Calculated properties

At the DFT (r2SCAN) level, Mg1 O4 Pt1 Sr1 (Pnma) shows a bulk modulus of 117 GPa.
At the HSE06, on the structure from r2SCAN+U level, Hf1 La4 Ni2 O12 Ti1 (P-1) shows an ε_inf of 4.72.
According to r2SCAN, with independent particles, Ag3 Cl3 Ru4 Te8 (Pmn2₁) (gap: own, wavelength: 365, period: 100, width: 30, height: 150) has an optical constant n of the film at a wavelength of 365 nm of 3.26 and an extinction coefficient κ of the film at a wavelength of 365 nm of 2.35.
According to DFT (r2SCAN), Al3 C8 V12 (P6₃/mcm) has a D_calc of 5.28 g/cm^3, a formation energy with respect to competing phases of -12 meV per atom, an E_coh per atom of 6.19 eV per atom and a N(EF) of 0.45 per eV per atom.